Simulation summary

Q: What does DFT (PBEsol) give for GaRh₂Mn (Fm3̄m, No. 225)?
A: The density of states within about 0.4 eV of the Fermi level is 0.592 states/eV per atom, the spin polarisation near the Fermi level is 78.78 % and the largest spin moment on one atom is 3.407 μB.

Q: What does DFT (PBEsol) give for Al₃Ni₂Co₄Ti₃ (P4mm, No. 99)?
A: The density of states within about 0.4 eV of the Fermi level is 0.873 states/eV per atom and the spin polarisation near the Fermi level is 0.60 %.

Task: estimate the HSE06 hybrid DFT result for Bi₃TlCs₄ (Pmm2, No. 25).
Answer: density of states within about 0.4 eV of the Fermi level 0.271 states/eV per atom

Task: estimate the r2SCAN meta-GGA result for a neutral Mn-on-Cu antisite in MnCuZn6 (P4/mmm) (32-atom cell).
Answer: density of states within about 0.4 eV of the Fermi level 0.319 states/eV per atom, spin polarisation near the Fermi level -33.46 %, net spin moment of the cell 17.32 μB and largest spin moment on one atom 3.796 μB

Task: estimate the HSE06 hybrid DFT result for a neutral H interstitial defect in Bi₂AgPtO₆ (R3, No. 146) (30-atom cell) (remark: doubtful: the average over energy may be far from the value at the Fermi level itself, and can even change the other way).
Answer: density of states within about 0.4 eV of the Fermi level 0.234 states/eV per atom

Q: What does vdW-DF3-opt1 give for In substituting for Rh in SrRhPF (P4/nmm) (1 in 8)?
A: The density of states within about 0.4 eV of the Fermi level is 0.376 states/eV per atom.

Q: What does r2SCAN meta-GGA give for a neutral Pd vacancy in AuPdRhZr (Pmmm, No. 47) (32-atom cell) (remark: doubtful: the average over energy may be far from the value at the Fermi level itself, and can even change the other way)?
A: The density of states within about 0.4 eV of the Fermi level is 0.364 states/eV per atom.

Task: estimate the HSEsol result for WV₅Ta₄C₅ (P3m1, No. 156).
Answer: density of states within about 0.4 eV of the Fermi level 0.292 states/eV per atom

Q: What does OFR2 give for cubic antiperovskite ZnFe₃C?
A: The density of states within about 0.4 eV of the Fermi level is 0.885 states/eV per atom, the spin polarisation near the Fermi level is -42.65 % and the largest spin moment on one atom is 1.523 μB.

Q: What does HSE06 hybrid DFT give for a neutral Se-on-Pt antisite defect in PtTaSe₂Te₂ (P3̄m1, No. 164) (24-atom cell)?
A: The density of states within about 0.4 eV of the Fermi level is 0.287 states/eV per atom.

Task: estimate the r2SCAN meta-GGA result for Zn incorporated on the Cu sublattice (site 1 of 2) in Cu₃Ni₄Pd (P2/c, No. 13) (1 in 12).
Answer: density of states within about 0.4 eV of the Fermi level 0.863 states/eV per atom, spin polarisation near the Fermi level -61.37 %, net spin moment of the cell 10.61 μB and largest spin moment on one atom 0.730 μB

Task: estimate the DFT (PBEsol) result for GaNbMg₁₄ (P6̄m2, No. 187).
Answer: density of states within about 0.4 eV of the Fermi level 0.477 states/eV per atom

Q: What does DFT-LDA give for Hf substituting for Sc in rock-salt ScN (Fm-3m) (12.5% Hf)?
A: The density of states within about 0.4 eV of the Fermi level is 0.098 states/eV per atom.

Task: estimate the vdW-DF result for a neutral N vacancy (3-fold site) in Fe₂Sr₂LiN₃ (C2/c, No. 15) (32-atom cell).
Answer: density of states within about 0.4 eV of the Fermi level 0.400 states/eV per atom, spin polarisation near the Fermi level 2.43 %, net spin moment of the cell 0.371 μB and largest spin moment on one atom 1.870 μB

Task: estimate the DFT (PBEsol) result for Se incorporated on the Ir sublattice in rutile-type IrO₂ (12.5% Se).
Answer: density of states within about 0.4 eV of the Fermi level 0.462 states/eV per atom

Q: What does DFT (PBEsol) give for In incorporated on the Al sublattice in Al₂Rh₆B (Fm3̄m, No. 225) (1 in 8)?
A: The density of states within about 0.4 eV of the Fermi level is 0.751 states/eV per atom.

Q: What does r2SCAN meta-GGA give for a neutral O vacancy in NbSrO₃ (R3̄c, No. 167) (40-atom cell)?
A: The density of states within about 0.4 eV of the Fermi level is 0.308 states/eV per atom.

Task: estimate the DFT-LDA result for Li incorporated on the Pd sublattice (site 1 of 2) in Pd₄PtFe₅ (P4/mmm, No. 123) (12.5% Li).
Answer: density of states within about 0.4 eV of the Fermi level 0.877 states/eV per atom, spin polarisation near the Fermi level -47.64 %, net spin moment of the cell 30.7 μB and largest spin moment on one atom 2.777 μB

Task: estimate the HSE06 hybrid DFT result for AlFeSi (I4mm, No. 107).
Answer: density of states within about 0.4 eV of the Fermi level 0.116 states/eV per atom, spin polarisation near the Fermi level 99.65 % and largest spin moment on one atom 1.474 μB

Q: What does HSE06 hybrid DFT give for Ag incorporated on the Rh sublattice in PtRh₂Sc (P4/mmm, No. 123) (6.25% Ag)?
A: The density of states within about 0.4 eV of the Fermi level is 0.596 states/eV per atom.

Q: What does r2SCAN meta-GGA give for Zn incorporated on the Ag sublattice in Cu₄AgTb (F4̄3m, No. 216) (1 in 4)?
A: The density of states within about 0.4 eV of the Fermi level is 1.024 states/eV per atom, the spin polarisation near the Fermi level is -57.25 %, the net spin moment of the cell is 24.58 μB and the largest spin moment on one atom is 6.058 μB.

Task: estimate the r2SCAN meta-GGA result for a neutral Te vacancy (site 1 of 2) in Y₈SiBi₃Te₄ (R3̄m, No. 166) (32-atom cell).
Answer: density of states within about 0.4 eV of the Fermi level 0.435 states/eV per atom

Task: estimate the DFT-LDA result for Sb incorporated on the As sublattice in NpAs (Fm3̄m, No. 225) (1 in 16).
Answer: density of states within about 0.4 eV of the Fermi level 3.355 states/eV per atom, spin polarisation near the Fermi level 89.68 %, net spin moment of the cell 60.52 μB and largest spin moment on one atom 3.377 μB

Q: What does r²SCAN+SOC give for Au incorporated on the Pt sublattice in PtMn₃Nb₂ (R3̄m, No. 166) (1 in 4)?
A: The density of states within about 0.4 eV of the Fermi level is 0.978 states/eV per atom.